DFT results

## low-cristobalite SiO2(101) carrying 4.9 single silanol (≡Si–OH) sites per nm², etch step (*O)3Si(OCH3) + HF(g) + H2O(g) → (*O)3SiF + CH3OH(g) + H2O(g) (HF replacing OCH3, with H2O as the proton's relay), 1.63 nm² slab model
r2SCAN+rVV10 results
dipole moment change Δμ_z per cell (z pointing out of the surface, after minus before the step, any volatile product removed): -0.12 e Å

## (100) silicon with a 2×1 dimer reconstruction and every dimer atom singly F-terminated, etch step (*Ge)(*Si)(*SiF)SiF + HF(g) → (*Ge)(*SiF)SiF2 + *SiH (HF breaking the Si-Si back bond; Ge in place of one of the site's Si neighbours), 1.18 nm² slab model
r2SCAN+rVV10 results
change Δp in the outward component of the cell's electric dipole moment from the starting surface to the activated complex: 0.05 e Å
partial atomic charge (Hirshfeld) of the reacting F in the transition structure: -0.06 e
partial atomic charge (Hirshfeld) of the reacting H in the transition structure: 0.10 e
outward dipole moment of the cell with the products adsorbed, relative to the unreacted surface: -0.02 e Å

## H-terminated Ge(110) (one H per surface Ge atom), etch step (*Ge)(*GeH)2GeH + H2O(g) + H2O(g) → (*Ge)(*GeH)GeH(OH) + *GeH2 + H2O(g) (H2O breaking the Ge-Ge chain bond, with a second H2O as the proton's relay), 1.36 nm² slab model
r2SCAN+rVV10 results
change Δp in the outward component of the cell's electric dipole moment from the starting surface to the activated complex: 0.10 e Å
dipole moment change Δμ_z per cell (z pointing out of the surface, after minus before the step, any volatile product removed): -0.15 e Å

## (100) surface of Si0.5Ge0.5 in the 2×1 reconstruction with one H at each end of every dimer, etch step (*Si)SiH3 + *Ge-H → *Si + *Ge + SiH4(g) (SiH4 leaving, with a neighbour's H; once the site has reacted with 2 H2), Si site with initial bond lengths Si–H 1.48, 1.48, 1.49 Å and Si–Si 2.35 Å, 2.35 Å bond cleaved, 1.22 nm² cell
r2SCAN+rVV10 results
remark: one random arrangement of the alloy
change Δp in the outward component of the cell's electric dipole moment from the starting surface to the activated complex: 0.09 e Å
partial atomic charge (Hirshfeld) of the reacting Ge in the transition structure: 0.13 e
partial atomic charge (Hirshfeld) of the reacting H in the transition structure: -0.08 e